{"compound": "RbZn2P3O10", "space_group": "C2/c", "method": "r2SCAN meta-GGA", "electron effective mass along an axis tilted 9 degrees from [101] [m₀]": 0.53, "me* along b [m₀]": 0.54, "electron effective mass along an axis tilted 9 degrees from [10−1] [m₀]": 0.55}
{"compound": "KSrAsO4", "space_group": "P212121", "method": "r2SCAN meta-GGA", "electron effective mass me* along the a direction [m₀]": 0.45, "electron effective mass me* along the c direction [m₀]": 0.47, "me* along b [m₀]": 0.49}
{"compound": "Fe2MgBa2B2P4O18", "space_group": "P-1, #2", "method": "r2SCAN+U", "me* along b [m₀]": 27}
{"compound": "Ac2LiCsS4", "space_group": "Cmcm, #63", "method": "r2SCAN+rVV10", "electron effective mass me* along the a direction [m₀]": 0.37, "me* along b [m₀]": 0.78, "electron effective mass me* along the c direction [m₀]": 1.7}
{"compound": "Tl3SeF", "space_group": "P21/m", "method": "r2SCAN+rVV10", "electron effective mass at 2° from the a axis [m₀]": 0.18, "me* along b [m₀]": 0.25, "electron effective mass me* at 2° from the (001) normal [m₀]": 0.53}
{"compound": "AlInTe3", "space_group": "P2_1/c, #14", "method": "r2SCAN+rVV10", "mn* at 13° to the bc-plane normal [m₀]": 0.41, "electron effective mass at 13° from the c axis [m₀]": 0.60, "me* along b [m₀]": 0.66}
{"compound": "silver thiophosphate (Ag3PS4)", "space_group": "Pmn2_1, #31", "method": "r2SCAN meta-GGA", "electron effective mass me* along the a direction [m₀]": 0.23, "me* along b [m₀]": 0.25, "electron effective mass me* along the c direction [m₀]": 0.30}
{"compound": "Ag3Br2F", "space_group": "Cmc2_1, #36", "method": "r2SCAN meta-GGA", "me* along b [m₀]": 0.24, "electron effective mass me* along the c direction [m₀]": 0.27, "electron effective mass me* along the a direction [m₀]": 0.32}
{"compound": "RbAgPu2Cl8", "space_group": "P2/m", "method": "r2SCAN+rVV10", "me* along b [m₀]": 32, "electron effective mass me* along the a direction [m₀]": 36}
{"compound": "tristrontium tungstate (Sr3WO6)", "space_group": "P2_1/c, #14", "method": "r2SCAN meta-GGA", "me* along b [m₀]": 0.84, "electron effective mass at 9° from the a axis [m₀]": 1.0, "electron effective mass me* at 9° from the (001) normal [m₀]": 1.8}
{"compound": "Ti2ZrMg3N6", "space_group": "C2/m, #12", "method": "r2SCAN meta-GGA", "me* along b [m₀]": 0.40, "mn* at 17° to the bc-plane normal [m₀]": 0.45, "electron effective mass at 17° from the c axis [m₀]": 0.61}
{"compound": "Cs2Mo3O(PO4)(P2O7)2", "space_group": "P21/m", "method": "r2SCAN+U", "me* along b [m₀]": 2.9}
{"compound": "Al5AgSe8", "space_group": "P-42m, #111", "method": "r2SCAN+rVV10", "conduction-band effective mass parallel to the ab plane [m₀]": 0.27, "electron effective mass me* along the c direction [m₀]": 0.42}
{"compound": "InTeO3Cl", "space_group": "P2_1/c, #14", "method": "r2SCAN+rVV10", "electron effective mass along an axis tilted 9 degrees from [101] [m₀]": 0.64, "effective electron mass m*e (∥ [10−1]) [m₀]": 0.88, "me* along b [m₀]": 5.4}
{"compound": "Ni2Te3O8", "space_group": "C2/c, #15", "method": "r2SCAN+U", "electron effective mass at 39° from the c axis [m₀]": 1.8, "me* along b [m₀]": 2.7, "mn* at 39° to the bc-plane normal [m₀]": 3.9}
{"compound": "TiCu2F8", "space_group": "C2/m, #12", "method": "r2SCAN+rVV10", "electron effective mass at 4° from the a axis [m₀]": 24}